Simulation summary

With GGA-PBEsol, we obtain for In5Al2As7 in R3m a wavenumber of the lowest-lying optical phonon at the Brillouin zone centre (negative if imaginary) of 26.00 cm-1, an average lattice thermal conductivity at 300 K of 14.39 W m⁻¹ K⁻¹, a lattice thermal conductivity perpendicular to the c axis at 300 K of 15.93 W m⁻¹ K⁻¹, a lattice thermal conductivity κ$_L$ along c at 300 K of 11.30 W m⁻¹ K⁻¹ and an average κ$_L$ at 300 K (isotopically pure) of 14.40 W m⁻¹ K⁻¹.